Simulation summary

formula, symmetry, case, method, result
Zn3S2Te, "I-4m2, tetragonal", -1.5% uniaxial strain along [001], HSE06, calculated smallest direct gap 2.255 eV
TiPdB, "P-3m1, trigonal", -, GGA-PBEsol, density of states within about 0.2 eV of the Fermi level 0.378 states/eV per atom; shear modulus (Hill average) 104.6 GPa; Young's modulus (Hill average) 265.6 GPa; elastic constant C11 379.9 GPa; elastic constant C12 98.28 GPa; elastic constant C13 100.8 GPa